1. C replacing O, plus added H, near the interface of an amorphous HfO$_{2}$ layer on amorphous InGaZnO$_{4}$, 1.0 Å into the a-InGaZnO$_{4}$ from interface 2: TASK (remark: one site in one model; the passivant doesn't stay bonded at the defect; includes a wider rearrangement of the stack; an unsure charge correction; the same calculation in HSE06 missed its lab check) transition level above valence band of amorphous InGaZnO4 (+7/+5) 1.20 eV
2. V_O–H complex near the a-SiO$_{2}$/a-InGaZnO$_{4}$ interface, 1.5 Å into the a-SiO$_{2}$ from interface 2: TASK (remark: one site in one model; the passivant doesn't stay bonded at the defect; includes a wider rearrangement of the stack; an unsure charge correction; the same calculation in HSE06 missed its lab check) transition level above valence band of amorphous InGaZnO4 (+3/+1) 2.43 eV